{"formula": "orthorhombic CdSbP", "sg": "No. 33", "xc": "r2SCAN+rVV10", "remark": "no self-trapped carrier was found", "self-trapped hole (STH) binding energy [eV]": 0.00}
{"formula": "Ga3Sb(NO2)4(NO3)16", "sg": "I-4", "case": "(110) surface", "xc": "r2SCAN+rVV10", "surface energy γ [J m-2]": 0.2}
{"formula": "orthorhombic Ti4V3Mn5(011)", "sg": "No. 38", "xc": "the study of adsorption in HSE06 (starting from r2SCAN's structures)", "remark": "on one of two sides that nearly tie", "E_ads(H) from HSE06 [eV]": -1.001}
{"formula": "orthorhombic MgHg2Se3(010)", "sg": "No. 44", "xc": "r2SCAN", "ionization potential (IP) [eV]": 6.0}